At the PET-OMat-S (machine-learned potential) level, S2 Sn1 Zn1 (P-3m1) shows a lowest zone-center optical phonon frequency (negative if imaginary) of -94.22 cm^-1.

According to PET-OMat-S (machine-learned potential), Au1 La1 Te4 Zn2 (P2/m) has a lowest zone-center optical phonon frequency (negative if imaginary) of -64.68 cm^-1.

According to PET-MAD-S 1.6 (machine-learned potential), Cd1 K1 Rb1 Te1 (F-43m) has a lowest zone-center optical phonon frequency (negative if imaginary) of 40.76 cm^-1.

According to PET-OMAD-S (machine-learned potential), NbVRu3Si2 (R3m) has a lowest zone-center optical phonon frequency (negative if imaginary) of 137.3 cm^-1.

At the DFT (PBEsol) level, Ag1 Co4 Cu1 (Amm2) shows a lowest zone-center optical phonon frequency (negative if imaginary) of 118.8 cm^-1.

At the MACE-MPA-0 (machine-learned potential) level, Ti1 V5 W2 (I4/mmm) shows a lowest zone-center optical phonon frequency (negative if imaginary) of 122.7 cm^-1.

According to DFT (PBEsol), Mg6NiGa2 (P-62m) has a lowest zone-center optical phonon frequency (negative if imaginary) of 69.38 cm^-1.

According to DFT (r2SCAN), In2Sn (Fm-3m) (on the lattice of In2Ge) has a lowest zone-center optical phonon frequency (negative if imaginary) of 111.5 cm^-1.

At the DFT (r2SCAN) level, V3PtN (Pm-3m) shows a lowest zone-center optical phonon frequency (negative if imaginary) of 149.5 cm^-1.

According to PET-OMat-S (machine-learned potential), RhCuAl3 (I4mm) has a lowest zone-center optical phonon frequency (negative if imaginary) of 118.5 cm^-1.

At the PET-MAD-S 1.6 (machine-learned potential) level, Ba4 I4 Si1 (C2/m) shows a lowest zone-center optical phonon frequency (negative if imaginary) of 29.58 cm^-1.

At the DFT (PBEsol) level, C1 Si7 (I-42m) shows a lowest zone-center optical phonon frequency (negative if imaginary) of 156.6 cm^-1.